{"formula": "zinc-blende silicon carbide", "case": "substitutional selenium on the carbon site, 1 × 10²⁰ cm⁻³ defects in the +1 charge state, 1 unpaired electron each, excluding scattering by free carriers", "xc": "r2SCAN + T-matrix and Boltzmann transport", "remark": "this method missed its lab check on dopants that give free carriers; the defect's scattering is probably a little low; leaves out scattering by the defect's spin or reorientation; may not be converged in the phonon mesh; sensitive to a small gap between the defect's levels", "LTC at 300 K with the defect modelled solely by changes in interatomic force constants [W/(m·K)]": 334}